## CaYAuSi3 in Fmmm
r2SCAN meta-GGA results
average imaginary part of the interband relative permittivity (800–2500 nm): 12

## cubic TlCu3Co4O12 in Im-3
r2SCAN+U results
CBM effective mass: 2.80 m₀

## tetragonal Sr2CaAgN in P4/mmm
r2SCAN+rVV10 results
mean atomic volume: 26 Å3/atom

## monoclinic Ca3AuSn3 in C2/m
r2SCAN meta-GGA results
Au–Sn nearest-neighbor distance: 2.75 Å
smallest tin–tin separation d_min: 2.89 Å
Ca–Sn nearest-neighbor distance: 3.21 Å
Ca–Au nearest-neighbor distance: 3.27 Å

## tetragonal Ho4Si2O7S3 in I41/amd
r2SCAN meta-GGA results
Ho 5d orbital occupancy per atom: 1.4
mean energy of the filled holmium 5d states measured from the valence band edge: -4.07 eV
Si 3p orbital occupancy per atom: 0.9
mean energy of the filled silicon 3p states measured from the valence band edge: -6.43 eV
O 2p orbital occupancy per atom: 5.0
mean energy of the filled oxygen 2p states measured from the valence band edge: -4.80 eV

## tetragonal BaAg2Hg2O4 in P4/nbm
r2SCAN meta-GGA results
slope of Eg versus pressure: -90.8 meV/GPa
calculated V(dE_g/dV): 5.12 eV
calculated aV (lowest direct gap): 4.15 eV
bulk modulus of elasticity: 56.4 GPa

## triclinic Ag9Si2O8(NO3) in P1
r2SCAN meta-GGA results
CBM effective mass: 0.56 m₀

## Sr3Al4Si2 in C2/m
r2SCAN meta-GGA results
enthalpy of formation: -0.4 eV per atom

## KAgTe in P63/mmc
HSE06 hybrid DFT results
calculated lowest direct bandgap: 1.42 eV
calculated Eg (with SOC): 1.22 eV
calculated lowest direct energy gap with spin–orbit effects: 1.22 eV

## orthorhombic NbNiRuPt in Pmmm
r2SCAN meta-GGA results
average Bader volume of Nb: 11.9 Å3
average Bader volume of Ni: 11.3 Å3
average Bader volume of Ru: 15.3 Å3
average Bader volume of Pt: 17.9 Å3

## Cs2UO2Se2 in C2/m
r2SCAN+rVV10 results
Cs 5p orbital occupancy per atom: 6.0
mean energy of the filled cesium 5p states measured from the valence band edge: -7.44 eV
U 6d orbital occupancy per atom: 2.3
mean energy of the filled uranium 6d states measured from the valence band edge: -3.70 eV
U 5f orbital occupancy per atom: 2.7
mean energy of the filled uranium 5f states measured from the valence band edge: -2.22 eV

## CmSi3N5 in P212121
r2SCAN meta-GGA results
Bader basin volume averaged over Cm sites: 18.3 Å3
average Bader volume of Si: 3.1 Å3
average Bader volume of N: 15.2 Å3